{"compound": "O-modified Mo(110) with 0.5 ML O in three-fold hollows ((2×1) periodicity)", "system": "etch step *Mo + *OH + HBr(g) → *Mo-Br + H2O(g) (HBr turning OH into H2O; once the site has reacted with 1 HBr), 1.12 nm² slab cell", "method": "r²SCAN+rVV10", "remark": "not checked against measurements; other bonds change too", "reaction energy from the separated reactants to the separated products, at the best site found [eV]": -0.79}